Simulation summary

[DFT (LDA)] ordered In₀.₅Al₀.₅As₀.₅Sb₀.₅(100) slab [#59], d_slab = 12.5 Å: vacuum work function = 4.28 eV
[MS-PBEl] antifluorite Mg₂Si, Si-site S, 1/16 substitution (remark: doubtful: it includes the strain energy of another functional's geometry): energy of substitution = -0.82 eV
[DFT-HSE06] HfNiGa(10-10) slab [#189], d_slab = 5.9 Å: DOS within ~0.2 eV of EF = 0.657 states/eV per atom
[DFT-r2SCAN] Ru₉Zn₇Sb₈ [#225], Sb-site Ge (4-fold site), 1/8 substitution: DOS within ~0.4 eV of EF = 0.681 states/eV per atom
[DFT-PBEsol] orthorhombic WP₂, W-site Li, 12.5% Li doping: DOS within ~0.4 eV of EF = 0.238 states/eV per atom
[DFT-PBEsol] YNiAl₃(001) slab [#62], d_slab = 5.3 Å: DOS within ~0.2 eV of EF = 0.632 states/eV per atom
[DFT-r2SCAN] V₂MoAu, thin (100)-oriented layer, approximately 9 Å thick, indexed in the ordered unit cell, with Pt on the outermost Au sites (remark: doubtful): DOS within ~0.2 eV of EF = 0.830 states/eV per atom, spin polarization P close to the Fermi level = 8.25 %, maximum local spin moment = 2.299 μ_B
[DFT-r2SCAN] Sr₂InSn [#225]: lattice parameter a = 8.100 Å, theoretical density = 5.109 g/cm^3, avg. NN distance rNN = 3.507 Å, minimum nearest-neighbour distance = 3.507 Å